First-principles data

crystal  space group  case  method  remark  result
BaPbZr2O6  Fm-3m  -  GGA-PBEsol  -  volume 14.4 Å³/atom
Pb3C2Ge  I-4m2  -  PET-OMat-S (machine-learned potential)  without LO-TO splitting  highest zone-center phonon 436 cm-1
Nb3W3Zn4  Amm2  -  GGA-PBE  -  density 11.50 g/cm³; mean distance to the nearest neighbour 2.499 Å; lattice constant a 3.431 Å; lattice constant b 9.584 Å; lattice constant c 9.587 Å; mean distance from the Nb site to its 6 nearest neighbours 2.654 Å
ordered Mg0.25Zn0.75O  P3m1  -3% [0001] uniaxial strain  rigid-ion Morse (force field)  -  energy relative to the unstrained cell 2.221 meV/atom; uniaxial stress, positive in tension -1.734 GPa